Simulation summary

DFT-LDA run on Al3BP4 (P-43m) finished: volume = 17.6 Å³ per atom
GGA-PBEsol run on Fe (Fm-3m) (remark: doubtful) finished: density of states N(E) averaged over approximately E_F ± 0.4 eV = 1.611 states/eV per atom